First-principles data

r²SCAN gives La2Ga3Ge in P-6m2 a net spin moment of 0.00 μB per atom.
r²SCAN gives Ti2NiSr6NaO12 in R32 (remark: the magnetic order is undecided) a net spin moment of 0.14 μB per atom.
r²SCAN predicts that Mn4IrPt2Ga in I-4m2 has a net spin moment of 0.00 μB per atom.
r²SCAN predicts that Ti4MoNi3 in Pmm2 has a net spin moment of 0.00 μB per atom.
r²SCAN+rVV10 gives VNb9O25 in I-4 a net spin moment of 0.00 μB per atom.
r²SCAN predicts that WGdB4 in P6/mmm has a net spin moment of 1.13 μB per atom.
r²SCAN+rVV10 gives WTaAlO7 in P1 a net spin moment of 0.00 μB per atom.
r²SCAN gives MnTi2Ge in F-43m a net spin moment of 0.24 μB per atom.
r²SCAN+rVV10 gives B2O3 in Cmcm a net spin moment of 0.00 μB per atom.
r²SCAN predicts that V2ScGe in Pmmm has a net spin moment of 0.03 μB per atom.
r²SCAN gives Al2Cu2O5 in P2/c a net spin moment of 0.00 μB per atom.
r²SCAN predicts that Co3Si in I4/mcm (remark: the magnetic order is undecided) has a net spin moment of 0.23 μB per atom.
r²SCAN predicts that Co2La3C3 in P-62m has a net spin moment of 0.00 μB per atom.
r²SCAN predicts that WTi2CoN5 in Cm has a net spin moment of 0.00 μB per atom.
r²SCAN gives BiYS3 in C2/m a net spin moment of 0.00 μB per atom.
r²SCAN+U predicts that VOF in P21 has a net spin moment of 0.00 μB per atom.